Computed values

At the optB88-vdW//rev-vdW-DF2 level, the reaction Co(tmeda)Cl2* + H* → Co(tmeda)Cl* + HCl* on Co/Si-terminated CoSi2(110) (tmeda: tetramethylethylenediamine) (remark: the same calculation in rev-vdW-DF2 missed its lab check; the path's real top is probably higher; probably too high; only an estimate, as no saddle converged) shows an activation barrier from the separately adsorbed reactants of 0.91 eV.
At the r2SCAN+rVV10//rev-vdW-DF2 level, the reaction Zn(C2H5)2* + WCl6* → Zn(C2H5)2Cl* + WCl5* on W(110) (remark: the same calculation in rev-vdW-DF2 missed its lab check; only an estimate, as no saddle converged) shows an activation barrier from the separately adsorbed reactants of 0.73 eV.
According to RPBE//rev-vdW-DF2, the surface reaction Ti(CH$_3$)Cl$_3$* + H* → Ti(CH$_3$)Cl$_2$* + HCl* on an Si/Ti-terminated C54-TiSi$_2$(131) slab in the a < b < c axis setting (remark: the path's real top is probably higher; probably too high; only an estimate, as no saddle converged; a reactant or product has no intact minimum) has an activation barrier from the separately adsorbed reactants of 2.14 eV.
At the optB88-vdW//rev-vdW-DF2 level, the ALD surface step Rh(CH$_2$CHCH$_2$)$_3$* + O* → Rh(CH$_2$CHCH$_2$)$_2$* + CH$_2$CH(CH$_2$)O* on Rh(211) with 7.9 nm⁻² of preadsorbed O (periodic surface cell of 1.78 square nanometres) (remark: the same calculation in rev-vdW-DF2 missed its lab check on clean surfaces' barriers; the layer rearranges into a higher form than its reference, and a lower one may exist; the barrier may be far too high, as the path may not begin at the reactant's lowest pose; the surface itself rearranges; only an estimate, as no saddle converged) shows an activation barrier from the separately adsorbed reactants of 2.26 eV.